DFT results

[r2SCAN+rVV10] bare Ir(111), band of the skeletal bend at N bonded to two C and two Ir (mixed with the antisymmetric Ir-N stretch of N bonded to two C and two Ir; skeletal bend at Ir bonded to 9 Ir and N; the 2nd highest in wavenumber of 3 such; one mode per cell) at the reacting site before the step SiMe3* → SiMe2* + Me* (earlier: SiMe3(NMe2) dissociates at its bond to NMe2), 1.0 nm² cell (remark: not checked against measurements): per-cell infrared absorption intensity for light polarized normal to the surface = 0.0 km/mol
[BEEF-vdW on rev-vdW-DF2 geometries] bare RuAl(110), ordered monolayer of the phosphonic acid C2H7O3P (R-PO(OH)2 → RPO3H* + ½ H2, R = ethyl), 3.19 molecules per nm², 2 per cell (remark: not checked against measurements; r2SCAN+rVV10's magnetism here may be an artefact): average reaction energy per adsorbate (uncoated surface and gas as reference, negative = favourable) = -1.67 eV, substrate work function before coating = 4.91 eV
[LAK on r2SCAN geometries] AlAs (F-43m) with S on 3.12% of the As sites (6.8×10²⁰ cm⁻³), periodic array of neutral dopants, at the undoped r2SCAN lattice, no spin-orbit coupling (remark: not checked against measurements): host-core-aligned shift of the valence band maximum (VBM) with doping = -0.058 eV, remaining spectral weight at the top of the valence band = 97 %, S-projected weight of the valence-band edge = 0.8 %, doping-induced conduction band edge shift (aligned at the host cores) = -0.044 eV, spectral weight retained by the conduction band edge = 96 %, S share of the CB edge = 3.3 %
[collision theory for hard spheres 5 Å across] the gas-phase ligand exchange WH2(O)F2 + AlH3 → WH3(O)F + AlH2F (remark: not checked against measurements; no saddle was found, and the real rate may be far lower; the pair may be trapped as a complex): log10 k∞ at 100 °C (upper limit, k∞ in cm³ molecule⁻¹ s⁻¹) = -9.4, log10 k∞ at 200 °C (upper limit, k∞ in cm³ molecule⁻¹ s⁻¹) = -9.3, log10 k∞ at 300 °C (upper limit, k∞ in cm³ molecule⁻¹ s⁻¹) = -9.3, log10 k∞ at 400 °C (upper limit, k∞ in cm³ molecule⁻¹ s⁻¹) = -9.2
[DFT (r2SCAN)] N on O's site with added H near the interface of amorphous SiO2 on β-Ga2O3(-201), 3.1 Å on the β-Ga2O3 side of interface 1 (remark: one site in one model; not checked against measurements): passivation reaction energy (negative if exothermic) exchanging atoms with H2 molecules (Fermi level at mid-gap of β-Ga2O3) = -1.45 eV
[HISS] Ge dangling bond (backed by two Si and one Ge) with added OH near the interface of SiO2 on relaxed Si0.5Ge0.5(001), d_int = 0.9 Å (in Si0.5Ge0.5, from interface #1) (remark: one site in one model; shallow levels aren't counted; a lower structure may be missing): q (E_VBM ≤ EF ≤ E_CBM, Si0.5Ge0.5) = 0.00 e
[DFT (PBEsol)] Ag/Cu(110) (single adatom, 3% biaxial compression) (remark: not checked against measurements): Ed (hopping, easiest direction) = 0.295 eV, adatom migration barrier for hopping in the second most favourable direction = 0.940 eV, activation barrier for atomic exchange between the adatom and the surface layer = 0.317 eV
[ωB97X-D3(BJ)] gas-phase reaction Hf(N(CH3)2)3Cp + cyclo[CH2SiH2CH2SiH2] → Hf(CH2SiH2CH2SiH2(cyclo[CHCHCHCHCH]))(N(CH3)2)3, second reactant: a molecular model of a carbosilane ring of two Si; surface modeled: a low-k organosilicate: Hf···C distance for the cleaved bond in the product = 5.39 Å, Mayer bond order between the formerly bonded Hf and C atoms in the product = 0.00, interatomic distance R(Hf-C) of the newly created bond in the product = 2.26 Å, Mayer bond index for the Hf-C bond formed in the product = 0.93, interatomic distance R(Si-C) of the newly created bond in the product = 1.91 Å, Mayer bond index for the Si-C bond formed in the product = 0.90
[LAK on r2SCAN geometries] amorphous Ga-Zn-O with Ga:Zn = 1:1, O atom (bonded to 2 Ga and 1 Zn at 1.84 to 2.03 Å), no defects, quench #8 (remark: such values missed their lab check; a learned potential made the glass): ¹⁷O C_Q = 5.11 MHz
[LAK + Landauer transport] F at the [1-10]-tilt Σ3 (112) coherent twin boundary in body-centered cubic W, substitutional at W site, 2.71 solute atoms/nm² (remark: the same calculation in r2SCAN missed its lab check on pure metals' clean boundaries; may not be converged): added area-specific resistance vs. the undoped boundary = 0.59 fΩ m², resistance-area product = 1.69 fΩ m², ⟨R⟩, average electron reflection probability = 55.3 %, ballistic Landauer conductance per unit area = 0.3266 ×10¹⁵ S/m²
[PBEsol on HSE06 geometries] 3C-SiC, pair made of a boron atom occupying a carbon lattice site and the carbon vacancy, 3C polytype, charge 0, spin 1/2, about Cs symmetry, nucleus: Si with 2 C at 1.86 to 1.87 Å and 1 B at 1.92 Å, 3.0 Å from the atom with the most spin (remark: not a gapped ground state in this method; the isotropic part lacks core polarization): A_iso(²⁹Si) = -48.0 MHz, anisotropic ²⁹Si hyperfine constant b (A∥ = a + 2b) = -5.73 MHz
[HSE06 on r2SCAN geometries] interstitial Ir atom in densified a-SiO2, defect charge +3, EF at mid-gap, mean over cells (lowest-energy site in each) (remark: not checked against measurements; the glass is a bond-switching model): dissolution energy with respect to a free Ir atom = 2.91 eV